First-principles data

VAs<sub>2</sub>O<sub>7</sub> (space group P2<sub>1</sub>, #4) by r2SCAN+U => electron effective mass m<sub>n</sub>* (density of states) 11 m0, effective DOS N<sub>c</sub> (T = 300 K) 9.1e+20 cm⁻³, gap to the next-higher conduction band in the same spin channel 0.00 eV, valence-band hole effective mass 40 m0, m*<sub>DOS</sub>,h 15 m0, effective valence band density of states (300 K) 1.5e+21 cm⁻³
K<sub>2</sub>C<sub>2</sub> (potassium carbide) (space group I4<sub>1</sub>/acd, #142) by r²SCAN => electron effective mass m<sub>n</sub>* (density of states) 2.2 m0, effective DOS N<sub>c</sub> (T = 300 K) 8.2e+19 cm⁻³, splitting between the lowest and second-lowest conduction bands 0.00 eV, valence-band hole effective mass 8.3 m0, m*<sub>DOS</sub>,h 18 m0, effective valence band density of states (300 K) 1.9e+21 cm⁻³
Cs<sub>2</sub>SrPa<sub>2</sub>O<sub>7</sub> (space group I4/mmm, #139) by r²SCAN => electron effective mass m<sub>n</sub>* (density of states) 23 m0, effective DOS N<sub>c</sub> (T = 300 K) 2.8e+21 cm⁻³, splitting between the lowest and second-lowest conduction bands 0.00 eV, valence-band hole effective mass 2.1 m0, m*<sub>DOS</sub>,h 3.2 m0, effective valence band density of states (300 K) 1.4e+20 cm⁻³
AgCd<sub>2</sub>InSe<sub>4</sub> (space group I-42m, #121) by r2SCAN+rVV10 => electron effective mass m<sub>n</sub>* (density of states) 0.082 m0, effective DOS N<sub>c</sub> (T = 300 K) 5.9e+17 cm⁻³, splitting between the lowest and second-lowest conduction bands 2.27 eV, valence-band hole effective mass 0.68 m0, m*<sub>DOS</sub>,h 0.81 m0, effective valence band density of states (300 K) 1.8e+19 cm⁻³